Computed values

formula, case, theory, remark, result
amorphous SiO2 with 4.1 OH per 100 Å² of surface, "reaction O-H* + InCp → O-In* + CpH (InCp = (cyclopentadienyl)indium), 1.45 nm² supercell, gas pressure 10 Pa", transition-state theory on ωB97M-V//r2SCAN+rVV10, r2SCAN+rVV10 missed its lab check on sticking probabilities; one patch of a glass that a learned potential made; the adsorbed and transition states count from slightly different forms of the surface; the slab has a lower form, "log10 of the net rate per site in s⁻¹, ignoring competing reactions (150 °C) -0.2; log10 of the net rate per site in s⁻¹, ignoring competing reactions (250 °C) 0.0; log10 of the net rate per site in s⁻¹, ignoring competing reactions (350 °C) 0.2; log10 of the net rate per site in s⁻¹, ignoring competing reactions (450 °C) 0.3"
clean Mo(110), "reaction Mo(CO)6 → Mo(CO)5* + CO* at a full inhibitor layer of trimethoxy(propyl)silane (bound by Si(nPr)(OMe)3 → SiC5H13O2* + CH2O* + ½ H2; 2.0 per nm²), less one molecule per cell,, 1.54 nm² supercell, gas pressure 10 Pa", transition-state theory on optB88-vdW//r2SCAN+rVV10, "not checked against measurements; from a constrained structure, not a true saddle; the inhibitors move aside, over an unknown barrier; with estimated vibrations", "log10 of the net rate per site in s⁻¹, ignoring competing reactions (150 °C) 4.1; log10 of the net rate per site in s⁻¹, ignoring competing reactions (250 °C) 3.8; log10 of the net rate per site in s⁻¹, ignoring competing reactions (350 °C) 3.5"
clean Ru(0001), "reaction HfCp(NMe2)3 → C11H22HfN3* + H* (by C-H scission; HfCp(NMe2)3 = (cyclopentadienyl)tris(dimethylamido)hafnium) at a full inhibitor layer of CF3COOH (bound by CF3COOH → C2O2F3* + ½ H2; 6.3 per nm²), less one molecule per cell,, 1.57 nm² supercell, gas pressure 10 Pa", transition-state theory on r2SCAN+rVV10, "not checked against measurements; a product has no bond to the surface, and might desorb; the adsorbed precursor is ionized, so this holds only at about one per cell; with estimated vibrations", "log10 of the net rate per site in s⁻¹, ignoring competing reactions (150 °C) -10.8; log10 of the net rate per site in s⁻¹, ignoring competing reactions (250 °C) -10.1; log10 of the net rate per site in s⁻¹, ignoring competing reactions (350 °C) -9.5"
"OH-terminated wz-CoO(0001), 5.7 bridge-bonded OH per nm², a model for cobalt's native oxide", "reaction O-H* + HfCl4 → O-HfCl3* + HCl at a full inhibitor layer of aniline (bound by aniline + OH* → C6H6N* + H2O; 3.6 per nm²), less one molecule per cell,, 1.40 nm² supercell, gas pressure 10 Pa", transition-state theory on optB88-vdW//r2SCAN+rVV10, "not checked against measurements; from a constrained structure, not a true saddle; the true top may be higher; this method nearly closes the oxide's gap; with estimated vibrations", "log10 of the net rate per site in s⁻¹, ignoring competing reactions (150 °C) 2.1; log10 of the net rate per site in s⁻¹, ignoring competing reactions (250 °C) 3.9; log10 of the net rate per site in s⁻¹, ignoring competing reactions (350 °C) 4.1"
clean W(110), "reaction Hf(NMe2)4 → Hf(NMe2)3* + NMe2* (Hf(NMe2)4 = tetrakis(dimethylamido)hafnium) at a full inhibitor layer of methanethiol (bound by MeSH → CH3S* + ½ H2; 8.1 per nm²), less one molecule per cell,, 1.48 nm² supercell, gas pressure 10 Pa", transition-state theory on r2SCAN+rVV10, "not checked against measurements; a higher saddle may lie on the way; an unconfirmed saddle; the inhibitors move aside, over an unknown barrier; the product can fall back, so it assumes a further step that takes 1 s; the reference layer relaxed to a lower form; with estimated vibrations", "log10 of the net rate per site in s⁻¹, ignoring competing reactions (150 °C) -43.8; log10 of the net rate per site in s⁻¹, ignoring competing reactions (250 °C) -39.2; log10 of the net rate per site in s⁻¹, ignoring competing reactions (350 °C) -36.1"
amorphous Si3N4 with 4.3 NH2 and 4.3 NH per nm², "reaction N-H* + Mo(MeCp)(CO)2(NO) → N-Mo(CO)2(NO)* + MeCpH (Mo(MeCp)(CO)2(NO) = dicarbonyl(methylcyclopentadienyl)(nitrosyl)molybdenum) at a full inhibitor layer of acetylacetone (enol) (bound by Hacac + NH2* → C5H7O2* + NH3; 3.4 per nm²), less one molecule per cell,, 1.16 nm² cell, gas at 10 Pa", transition-state theory on HSE06-D3(BJ)//r2SCAN+rVV10, not checked against measurements; an unconfirmed saddle; its edge-sharing tetrahedra may be unusually reactive; one patch of a glass that a learned potential made; the separated products may be too high; the slab has a lower form; with estimated vibrations, "log10 of the net rate per site in s⁻¹, ignoring competing reactions (150 °C) -24.1; log10 of the net rate per site in s⁻¹, ignoring competing reactions (250 °C) -19.9; log10 of the net rate per site in s⁻¹, ignoring competing reactions (350 °C) -17.1"
clean TiN (100) facet, "reaction RuCp2 → C10H9Ru* + H* (by C-H scission, with the H going to the surface's N; RuCp2 = bis(cyclopentadienyl)ruthenium) at a full inhibitor layer of 3-hexyne (bound by hexyne → C6H9* + ½ H2; 2.8 per nm²), 1.78 nm² supercell, gas pressure 10 Pa", transition-state theory on rev-vdW-DF2//r2SCAN+rVV10, "not checked against measurements; a spectator ligand has slipped on or left its metal; an unconfirmed saddle; its electronic state is in doubt; the product can fall back, so it assumes a further step that takes 1 s; with estimated vibrations", "log10 of the net rate per site in s⁻¹, ignoring competing reactions (150 °C) -41.7; log10 of the net rate per site in s⁻¹, ignoring competing reactions (250 °C) -36.0; log10 of the net rate per site in s⁻¹, ignoring competing reactions (350 °C) -32.2"
clean Cu(111), "reaction [C6H12S]H* + RuO4 → [C6H12S]ORuO2(OH)* at a full inhibitor layer of hexanethiol (bound by HexSH → C6H13S* + ½ H2; 6.1 per nm²), 1.48 nm² supercell, gas pressure 10 Pa", transition-state theory on r2SCAN+rVV10, "not checked against measurements; from a constrained structure, not a true saddle; other bonds change too; the top may be a constrained point on the way into the layer; with estimated vibrations", "log10 of the net rate per site in s⁻¹, ignoring competing reactions (150 °C) -9.1; log10 of the net rate per site in s⁻¹, ignoring competing reactions (250 °C) -7.2; log10 of the net rate per site in s⁻¹, ignoring competing reactions (350 °C) -5.9"
amorphous Al2O3 with 7.2 OH per 100 Å² of surface, "reaction O-H* + Mo(PhEt)2 → O-Mo(PhEt)(PhEt·H)* (Mo(PhEt)2 = bis(ethylbenzene)molybdenum) at a full inhibitor layer of ethanol (bound by EtOH + OH* → C2H5O* + H2O; 5.4 per nm²), 1.11 nm² supercell, gas pressure 10 Pa", transition-state theory on HSE06-D3(BJ)//r2SCAN+rVV10, "not checked against measurements; a spectator ligand has slipped on or left its metal; crowded by its periodic images; from a constrained structure, not a true saddle; one patch of a glass that a learned potential made; the product can fall back, so it assumes a further step that takes 1 s; the slab has a lower form; with estimated vibrations", "log10 of the net rate per site in s⁻¹, ignoring competing reactions (150 °C) -50.9; log10 of the net rate per site in s⁻¹, ignoring competing reactions (250 °C) -44.3; log10 of the net rate per site in s⁻¹, ignoring competing reactions (350 °C) -39.8"
amorphous HfO2 with 6.7 OH per 100 Å² of surface, "reaction [C4H9O3P]H* + Ru(EtCp)2 → [C4H9O3P]Ru(EtCp)* + EtCpH (Ru(EtCp)2 = bis(ethylcyclopentadienyl)ruthenium) at a full inhibitor layer of butylphosphonic acid (bound by BuPO3H2 + OH* → PC4H10O3* + H2O; 3.3 per nm²), less one molecule per cell,, 1.19 nm² supercell, gas pressure 10 Pa", transition-state theory on r2SCAN+rVV10, "not checked against measurements; from a constrained structure, not a true saddle; one patch of a glass that a learned potential made; with estimated vibrations", "log10 of the net rate per site in s⁻¹, ignoring competing reactions (150 °C) -22.0; log10 of the net rate per site in s⁻¹, ignoring competing reactions (250 °C) -17.1; log10 of the net rate per site in s⁻¹, ignoring competing reactions (350 °C) -14.7"
amorphous TiO2 with 4.1 OH per nm², "reaction O-H* + Mo(NtBu)2(NMe2)2 → O-Mo(NtBu)2(NMe2)* + HNMe2 (Mo(NtBu)2(NMe2)2 = bis(tert-butylimido)bis(dimethylamido)molybdenum), 1.46 nm² cell, gas at 10 Pa", transition-state theory on r2SCAN+rVV10, this method missed its lab check on sticking probabilities; a lower path may exist; one patch of a glass that a learned potential made; with estimated vibrations, "log10 of the net rate per site in s⁻¹, ignoring competing reactions (150 °C) 4.2; log10 of the net rate per site in s⁻¹, ignoring competing reactions (250 °C) 4.1; log10 of the net rate per site in s⁻¹, ignoring competing reactions (350 °C) 4.0; log10 of the net rate per site in s⁻¹, ignoring competing reactions (450 °C) 3.3"
clean Pt(111), "reaction C2H5O* → C2H4O + H* at a full inhibitor layer of ethanol (bound by EtOH → C2H5O* + ½ H2; 4.2 per nm²), 1.67 nm² supercell", transition-state theory on rev-vdW-DF2//r2SCAN+rVV10, r2SCAN+rVV10 missed its lab check on layers' densities and losses; other bonds change too; the loss may only thin the layer, "log10 of the net rate per site in s⁻¹, ignoring competing reactions (150 °C) 3.1; log10 of the net rate per site in s⁻¹, ignoring competing reactions (250 °C) 5.9; log10 of the net rate per site in s⁻¹, ignoring competing reactions (350 °C) 7.3; log10 of the net rate per site in s⁻¹, ignoring competing reactions (450 °C) 8.3"
a-MoO3 surface (4.1 OH nm⁻²) representing the native oxide of molybdenum, "reaction O-[C6H11]* + HfCl4 → O-HfCl3* + [C6H11]Cl at a full inhibitor layer of 3-hexyne (bound by hexyne + H* → C6H11*; 2.7 per nm²), 1.46 nm² supercell, gas pressure 10 Pa", transition-state theory on HSE06-D3(BJ)//r2SCAN+rVV10, "not checked against measurements; from a constrained structure, not a true saddle; its electronic state is in doubt; one patch of a glass that a learned potential made; other bonds change too; with estimated vibrations", "log10 of the net rate per site in s⁻¹, ignoring competing reactions (150 °C) 4.2; log10 of the net rate per site in s⁻¹, ignoring competing reactions (250 °C) 4.1; log10 of the net rate per site in s⁻¹, ignoring competing reactions (350 °C) 4.0"
amorphous Ta2O5 with 4.7 OH per 100 Å² of surface, "reaction O-H* + Ru(EtCp)(dmpd) → O-Ru(dmpd)* + EtCpH (Ru(EtCp)(dmpd) = (2,4-dimethylpentadienyl)(ethylcyclopentadienyl)ruthenium), 1.27 nm² supercell, gas pressure 10 Pa", transition-state theory on ωB97M-V//r2SCAN+rVV10, "r2SCAN+rVV10 missed its lab check on sticking probabilities; one patch of a glass that a learned potential made; the product can fall back, so it assumes a further step that takes 1 s; the saddle may be that of another motion; the slab has a lower form; with estimated vibrations", "log10 of the net rate per site in s⁻¹, ignoring competing reactions (150 °C) -10.2; log10 of the net rate per site in s⁻¹, ignoring competing reactions (250 °C) -8.9; log10 of the net rate per site in s⁻¹, ignoring competing reactions (350 °C) -9.6; log10 of the net rate per site in s⁻¹, ignoring competing reactions (450 °C) -9.4"
Ru(0001) surface covered by disordered RuO2 with 3.8 OH/nm² (Ru native-oxide model), "reaction pyridine → C5H5N* (in which its C bonds to the surface's O), 1.57 nm² supercell, gas pressure 10 Pa", transition-state theory on optB88-vdW//r2SCAN+rVV10, "r2SCAN+rVV10 missed its lab check on sticking probabilities; a higher saddle may lie on the way; includes a rearrangement of the surface; its electronic state is in doubt; one patch of a glass that a learned potential made; the product can fall back, so it assumes a further step that takes 1 s; with estimated vibrations", "log10 of the net rate per site in s⁻¹, ignoring competing reactions (150 °C) -16.3; log10 of the net rate per site in s⁻¹, ignoring competing reactions (250 °C) -13.5; log10 of the net rate per site in s⁻¹, ignoring competing reactions (350 °C) -13.2; log10 of the net rate per site in s⁻¹, ignoring competing reactions (450 °C) -13.2"
amorphous InGaZnO4 with 6.9 OH per 100 Å² of surface, "reaction O-H* + Hf(NMe2)4 → O-Hf(NMe2)3* + HNMe2 (Hf(NMe2)4 = tetrakis(dimethylamido)hafnium) at a full inhibitor layer of butanethiol (bound by BuSH + OH* → C4H9S* + H2O; 5.2 per nm²), 1.16 nm² supercell, gas pressure 10 Pa", transition-state theory on HSE06-D3(BJ)//r2SCAN+rVV10, "not checked against measurements; from a constrained structure, not a true saddle; one patch of a glass that a learned potential made; the final products' energy is unknown; the slab has a lower form; with estimated vibrations", "log10 of the net rate per site in s⁻¹, ignoring competing reactions (150 °C) -61.1; log10 of the net rate per site in s⁻¹, ignoring competing reactions (250 °C) -50.5; log10 of the net rate per site in s⁻¹, ignoring competing reactions (350 °C) -43.3"